{"formula": "MgGe2Bi2", "sg": "P3", "xc": "r2SCAN+rVV10", "heat of formation [eV/atom]": -0.01}
{"formula": "Ca₂LaGaS₅", "sg": "P4/mmm", "xc": "r2SCAN", "volume per atom [Å³ per atom]": 23.2}
{"formula": "ZrCo₂Ag", "sg": "Fm-3m", "xc": "r2SCAN", "volume per atom [Å³ per atom]": 15.3}
{"formula": "CaPbTe2", "sg": "R-3m", "case": "no spin", "xc": "r2SCAN+rVV10", "heat of formation [eV/atom]": -1.18}